HSE06 hybrid DFT predicts that Fe2 O5 Sr3 (Immm) has a total magnetic moment per atom of 0.00 μB/atom.

HSE06 hybrid DFT gives ordered CuIn0.5Al0.5SeS (P1) a total magnetic moment per atom of 0.00 μB/atom.

r2SCAN+rVV10 gives B20 manganese silicide a total magnetic moment per atom of 1.01 μB/atom. When it is measured, the saturation moment per atom is 0.2 μB (below Curie temperature).

r2SCAN+U predicts that Li5Cu6(P2O7)4 (P-1) (remark: the magnetic order is undecided) has a total magnetic moment per atom of 0.11 μB/atom.

r2SCAN meta-GGA gives Cu1 Se3 Th1 Tl1 (Cmcm) a total magnetic moment per atom of 0.00 μB/atom.

r2SCAN meta-GGA predicts that Cu3Au-type HfIr3 has a total magnetic moment per atom of 0.00 μB/atom.

r2SCAN+rVV10 predicts that Be1 Cu2 Sn1 Te4 (I-42m) has a total magnetic moment per atom of 0.00 μB/atom.

r2SCAN meta-GGA predicts that manganese gallium sulfide (I-4) has a total magnetic moment per atom of 0.00 μB/atom.

r2SCAN meta-GGA predicts that HfRhGe (P-62m) has a total magnetic moment per atom of 0.00 μB/atom.

r2SCAN+U gives CuCrO4 (Cmcm) a total magnetic moment per atom of 0.00 μB/atom.

r2SCAN meta-GGA predicts that Ag1 Al1 Si1 Te4 (I-4) has a total magnetic moment per atom of 0.00 μB/atom.

r2SCAN meta-GGA gives Al3 B1 N4 (Pmn2_1) a total magnetic moment per atom of 0.00 μB/atom.

r2SCAN+rVV10 gives In1 S1 Te1 (P2_1) a total magnetic moment per atom of 0.00 μB/atom.

r2SCAN meta-GGA gives Ba1 Cu8 P4 (I4/m) a total magnetic moment per atom of 0.00 μB/atom.

r2SCAN+rVV10 gives LaPdSn (Pnma) a total magnetic moment per atom of 0.00 μB/atom.

r2SCAN+U predicts that BeRh2O4 (Pnma) has a total magnetic moment per atom of 0.00 μB/atom.

HSE06 hybrid DFT gives Cd1 Cu2 Ge1 S3 Te1 (Cm) a total magnetic moment per atom of 0.00 μB/atom.

r2SCAN+U gives MnCr(PO4)2 (P21/m) a total magnetic moment per atom of 0.00 μB/atom.

HSE06 hybrid DFT gives lanthanum orthoborate (Pnma) a total magnetic moment per atom of 0.00 μB/atom.

r2SCAN meta-GGA predicts that Cu7 Rh1 (Fm-3m) has a total magnetic moment per atom of 0.00 μB/atom.

r2SCAN meta-GGA gives In1 Te8 Zr4 (P-3m1) a total magnetic moment per atom of 0.00 μB/atom.

r2SCAN+rVV10 predicts that BaZnBi2 (I4/mmm) has a total magnetic moment per atom of 0.00 μB/atom.

r2SCAN meta-GGA gives Ti4 V3 (P2_1/m) a total magnetic moment per atom of 0.00 μB/atom.

r2SCAN+rVV10 gives Ca1 Cd1 Se2 (Pmn2_1) a total magnetic moment per atom of 0.00 μB/atom.

HSE06 hybrid DFT gives KNaLaNbO5 (P4/nmm) a total magnetic moment per atom of 0.00 μB/atom.

r2SCAN+rVV10 predicts that Al1 Na1 Te2 (I4/mcm) has a total magnetic moment per atom of 0.00 μB/atom.

r2SCAN+rVV10 gives ordered CaSe0.75S0.25 (R3m) a total magnetic moment per atom of 0.00 μB/atom.

r2SCAN meta-GGA gives Ca1 Cd1 O2 (P4/mmm) a total magnetic moment per atom of 0.00 μB/atom.

r2SCAN meta-GGA gives Ac1 Ir2 Sn2 (P4/nmm) a total magnetic moment per atom of 0.00 μB/atom.

HSE06 hybrid DFT gives wurtzite CdS (P63mc) a total magnetic moment per atom of 0.00 μB/atom.

r2SCAN+rVV10 gives MgTc (Pm-3m) a total magnetic moment per atom of 1.07 μB/atom.

r2SCAN meta-GGA gives Hf4 N2 Si1 (Cmcm) a total magnetic moment per atom of 0.00 μB/atom.